Simulation summary

Compound, Space group, Theory, Result
intermetallic Y4NiAg, F-43m, r2SCAN meta-GGA, imaginary part of the interband dielectric function at 3 eV 9.7; imaginary part of the interband dielectric function at 5 eV 4.7
intermetallic Au4Zn2In, R-3m, r2SCAN meta-GGA, imaginary part of the interband dielectric function at 0.5 eV 93; imaginary part of the interband dielectric function at 0.75 eV 64; imaginary part of the interband dielectric function at 1 eV 57; imaginary part of the interband dielectric function at 1.25 eV 32; imaginary part of the interband dielectric function at 1.5 eV 26; imaginary part of the interband dielectric function at 2 eV 11
Zr5Fe4Ir, P4/mmm, r2SCAN meta-GGA, imaginary part of the interband dielectric function at 0.5 eV 91; imaginary part of the interband dielectric function at 0.75 eV 32; imaginary part of the interband dielectric function at 1 eV 26; imaginary part of the interband dielectric function at 1.25 eV 26; imaginary part of the interband dielectric function at 1.5 eV 24; imaginary part of the interband dielectric function at 2 eV 19
intermetallic Sc3MgRh2, P4/mmm, r2SCAN meta-GGA, imaginary part of the interband dielectric function at 3 eV 8.3; imaginary part of the interband dielectric function at 5 eV 9.3